PBEsol+DMFT gives orthorhombic Pd2Fe2Cr (Fmmm) a max. long-lived d moment (PM state) of 1.633 μ_B, a largest instantaneous d-shell magnetic moment of 2.316 μ_B and a quasi-particle mass in units of the bare band mass of 3.010. PBEsol+DMFT predicts that trigonal VWTiC3 (P3m1) (+0.5% isotropic strain within the (10-10) plane) has a max. long-lived d moment (PM state) of 0.189 μ_B, a largest instantaneous d-shell magnetic moment of 1.749 μ_B and a quasi-particle mass in units of the bare band mass of 1.133. PBEsol+DMFT predicts that Zr3RuAl3Sn2 (P-62m) has a max. long-lived d moment (PM state) of 0.079 μ_B, a largest instantaneous d-shell magnetic moment of 1.443 μ_B and a quasi-particle mass in units of the bare band mass of 1.016. PBEsol+DMFT predicts that Li3Ru (P63/mmc) (on the lattice of Mg3Ru) has a max. long-lived d moment (PM state) of 1.125 μ_B, a largest instantaneous d-shell magnetic moment of 1.678 μ_B and a quasi-particle mass in units of the bare band mass of 2.735.